Simulation summary

Crystal  Symmetry  System  Functional  Remark  Result
rock-salt CaTe  Fm-3m  -2% uniaxial strain along [001]  r2SCAN meta-GGA  -  strain-induced change in total energy 3.912 meV atom⁻¹; σ (uniaxial, tension positive) -1.961 GPa
TaLaBa₂O₆  #148  (0001) in-plane biaxial strain of -1%  PET-OMat-S (machine-learned potential)  -  strain-induced change in total energy 2.055 meV atom⁻¹; avg. in-plane stress (+ = tension) -1.980 GPa
WSSe  #187  biaxially strained by -3% in the (0001) plane, cell otherwise fixed  PBE+D3(BJ)  -  strain-induced change in total energy 30.20 meV atom⁻¹; avg. in-plane stress (+ = tension) -9.222 GPa
MoW₃O₁₂  #123  -3% axial strain in the [100] direction  GGA-PBEsol  doubtful  strain-induced change in total energy 27.27 meV atom⁻¹
alpha-GeTe  R3m  +2% biaxial strain in the (0001) plane  GGA-PBE  -  strain-induced change in total energy 5.930 meV atom⁻¹; avg. in-plane stress (+ = tension) 1.622 GPa
Al₂Hf₅C₃  #166  -3.6% [112̄0] uniaxial strain, lateral dimensions fixed  GGA-PBE  -  strain-induced change in total energy 22.37 meV atom⁻¹; σ (uniaxial, tension positive) -12.86 GPa
SiGe5N8  Pm  -0.75% uniaxial strain along [001]  r2SCAN+D3(BJ)-ATM  -  strain-induced change in total energy 0.501 meV atom⁻¹; σ (uniaxial, tension positive) -1.792 GPa
MoTe2  -  sheet, +4.8% uniaxial strain along a shortest lattice vector  GGA-PBE  -  strain-induced change in total energy 17.82 meV atom⁻¹; uniaxial stress (tension positive) 2.942 N/m
Cu2PbO2  C2/c  -2.25% biaxial strain in the (001) plane, other dimensions held  PET-OMat-S (machine-learned potential)  -  strain-induced change in total energy 6.092 meV atom⁻¹; avg. in-plane stress (+ = tension) -2.960 GPa
Nb₂SrBa₃O₉  #164  shear strain of +4.5% between the [11̄00] and [112̄0] directions  GGA-PBE  -  strain-induced change in total energy 6.000 meV atom⁻¹; τ 2.638 GPa
Al₄Ba₂AsP₃  #4  -1% axial strain in the [100] direction  HSE06 hybrid DFT  doubtful: it includes the strain energy of another functional's geometry  strain-induced change in total energy -0.273 meV atom⁻¹
Al₂Ga₄P₅Sb  #8  (010) in-plane biaxial strain of +0.8%  GFN1-xTB (tight binding)  -  strain-induced change in total energy 1.257 meV atom⁻¹; avg. in-plane stress (+ = tension) 1.078 GPa